DFT results

When ordered YSc₀.₅Ga₀.₅N₂ (space group Pmmm) is calculated with PET-MAD-S 1.6 (machine-learned potential), the bulk modulus is 169 GPa.
When TaHfW₂ (space group Fm3̄m) (cell parameters taken from TaNbW₂) is calculated with PET-MAD-S 1.6 (machine-learned potential), the bulk modulus is 201 GPa.
When Fe₅Sn (space group P4/mmm) is calculated with r²SCAN, the bulk modulus is 128 GPa.
We ran r2SCAN+rVV10 on Pb2SBr2 (space group R-3m) and found that its bulk modulus is 23 GPa.
We ran r²SCAN on IrRh₆In (space group P4/mmm) and found that its bulk modulus is 252 GPa.
We ran SevenNet-0+D3(BJ) (machine-learned potential) on SnSc₂Se₂Te₂ (space group P1) and found that its bulk modulus is 39 GPa.
We ran PET-OMat-S (machine-learned potential) on CaCuBi (space group F4̄3m) and found that its bulk modulus is 51 GPa.
We ran GGA-PBEsol on ordered Cs₀.₅K₀.₅HI₂ (space group I422) and found that its bulk modulus is 10 GPa.
When Cd₂RhAl₃ (space group R3̄m) (at 10 GPa) is calculated with r²SCAN, the bulk modulus is 151 GPa.
When CoRuZrSi2 (space group F222) is calculated with PET-OMat-S (machine-learned potential), the bulk modulus is 178 GPa.
When Lu5BiSe4 (space group Immm) is calculated with GGA-PBEsol, the bulk modulus is 83 GPa.
We ran SevenNet-0 (machine-learned potential) on Sr₄AuCd₃ (space group Pmm2) and found that its bulk modulus is 25 GPa.
We ran GGA-PBEsol on ordered In₀.₅Ga₀.₅P₀.₂₅Sb₀.₇₅ (space group P4̄m2) and found that its bulk modulus is 52 GPa.
When SrAg₃Al₂ (space group P6/mmm) is calculated with GGA-PBEsol, the bulk modulus is 77 GPa.
When ScIr2Al (space group Fm-3m) (on the lattice of ScIr2Cd) is calculated with LDA, the bulk modulus is 144 GPa.
When gallium orthovanadate (GaVO₄) (space group C2/m) is calculated with PET-OMat-S (machine-learned potential), the bulk modulus is 127 GPa.